| Crystal | Space group | Method | Result |
|---|---|---|---|
| Tl9GdSe6 (thallium gadolinium selenide) | No. 87 | r2SCAN+rVV10 | electric field gradient (EFG) Vzz at gadolinium nuclei -6.91 ×10²¹ V/m²; asymmetry parameter of the electric field gradient at Gd 0.00; Gd NQCC (absolute value) 212 MHz; maximum gadolinium nuclear quadrupole resonance (NQR) frequency 106 MHz |
| Th3Si2 | P4/mbm | DFT-r2SCAN | average QTAIM atomic volume of Th 26.7 Å3; average QTAIM atomic volume of Si 24.2 Å3 |
| CaGa2VO6 (calcium gallium vanadium oxide) | No. 15 | r2SCAN+U shifted to the HSE06 gap | energy at which direct absorption first reaches 1 per micrometre 3.35 eV; calculated absorption onset energy minus bandgap 0.06 eV; energy at which direct absorption first reaches 10 per micrometre 5.71 eV; direct contribution to the absorption coefficient at 589 nm 0.00 per μm; theoretical maximum power conversion efficiency of a 0.5 μm thick solar cell from direct absorption 0.7 % |
| AlTiO3 (aluminum titanium oxide) | No. 1 | r2SCAN+U | separation of the two highest valence bands in the VBM spin channel 0.03 eV |
| BaCu2SiSeS3 | No. 1 | DFT-r2SCAN | average QTAIM atomic volume of Ba 27.2 Å3; average QTAIM atomic volume of Cu 16.4 Å3; average QTAIM atomic volume of Si 6.3 Å3; average QTAIM atomic volume of Se 33.0 Å3; average QTAIM atomic volume of S 28.1 Å3 |
| La2IrPd3As4 (lanthanum iridium palladium arsenide) | No. 115 | DFT-r2SCAN | formation energy from the elements -0.93 eV/atom |
| Gd2AsIBr | No. 156 | r2SCAN+rVV10 | magnetic moment per atom 0.00 μB/atom |
| Fe-Rh-Pd compound Fe6Rh5Pd | No. 71 | DFT-r2SCAN | formation energy from the elements -0.19 eV/atom |
| Cm2H4Se | No. 166 | DFT-r2SCAN | m* of holes parallel to the (001) plane 0.30 m₀; hole effective mass along c 5.8 m₀ |
| V-Mn-Co compound VMn2Co | No. 123 | DFT-r2SCAN | Fermi-level DOS projected onto V 3d orbitals (per eV per V atom) 0.75; Fermi-level DOS projected onto Mn 3d orbitals (per eV per Mn atom) 0.21; Fermi-level DOS projected onto Co 3d orbitals (per eV per Co atom) 0.52 |
| Yb-Cu-Al compound YbCuAl2 | No. 166 | DFT-r2SCAN | electric field gradient (EFG) Vzz at aluminum nuclei -0.90 ×10²¹ V/m²; asymmetry parameter of the electric field gradient at Al 0.71; Al NQCC (absolute value) 3.18 MHz; maximum aluminum nuclear quadrupole resonance (NQR) frequency 0.883 MHz |
| Pt3Ga2Ge | P21/m | DFT-r2SCAN | interband imaginary permittivity ε″ at 0.5 eV 52; interband imaginary permittivity ε″ at 0.75 eV 31; interband imaginary permittivity ε″ at 1 eV 28; interband imaginary permittivity ε″ at 1.25 eV 29; interband imaginary permittivity ε″ at 1.5 eV 26; interband imaginary permittivity ε″ at 2 eV 21 |